First-principles data

- tetragonal Ga<sub>2</sub>PdIrSr [P4/nmm]: r²SCAN free-carrier plasma energy without interband screening 4.33 eV, lowest of the three principal unscreened plasma energies 2.78 eV, energy of the lowest plasmon mode 13.06 eV, plasmonic quality factor −ε<sub>1</sub>/ε<sub>2</sub> at 633 nm 0.49, solar absorptance of an opaque sample 36 %, T<sub>lum</sub> (film thickness 10 nm) 28 %
- rhombohedral BiPd<sub>6</sub>Ba<sub>2</sub>As [R-3m]: r²SCAN free-carrier plasma energy without interband screening 2.72 eV, lowest of the three principal unscreened plasma energies 2.19 eV, energy of the lowest plasmon mode 9.42 eV, solar absorptance of an opaque sample 51 %, T<sub>lum</sub> (film thickness 10 nm) 30 %, hyperbolic bandwidth 0.00 eV
- Sc2Ni3Al9 [C2/c]: r²SCAN μ_Sc 0.13 μ_B
- monoclinic CeLa<sub>2</sub>N<sub>3</sub> [C2/c]: HSE06 maximum absolute site-projected moment within Ce spheres 0.79 μ_B